Calculated properties

With r2SCAN+rVV10, we obtain for Ti4CoCu8Al3 (P4/mmm) (at 12 GPa) a magnetic moment of 0.31 μB/atom.
With DFT-r2SCAN, we obtain for scandium bismuth telluride (Sc5BiTe4) (#71) an average volume per atom of 25.8 Å³/atom.
Calculations on SbNbO4 (#36) with B3LYP yield a theoretical minimum direct band gap of 3.873 eV. In experiments on SbNbO4 (Pna21), the band gap is 3.1 eV (powder).
With DFT-r2SCAN, we obtain for SnSiC2 (#25) an electronic density of states near the Fermi level (within about 0.2 eV) of 0.289 states/eV per atom and a mean Fermi velocity ⟨vF⟩ of 6.638 10⁵ m/s.
Calculations on titanium hafnium molybdenum carbide (Ti2HfMoC4) (#12) (-0.75% (001) biaxial strain) with CHGNet 0.3.0 (machine-learned potential) yield an average volume per atom of 10.7 Å³/atom.
With DFT-HSE06, we obtain for wolframite indium niobate a theoretical VBM–CBM gap of 4.87 eV.
With DFT-r2SCAN, we obtain for barium copper oxide (BaCu3O4) (#65) (remark: doubtful: the run may have ended in a false, metastable or unconverged electronic or spin state) an electronic density of states near the Fermi level (within about 0.2 eV) of 0.406 states/eV per atom.
With PBEsol+DMFT, we obtain for tetrataenite (NiFe) a largest long-lived d-shell local moment in the paramagnetic state of 2.070 μB and a largest instantaneous d-shell magnetic moment of 2.497 μB.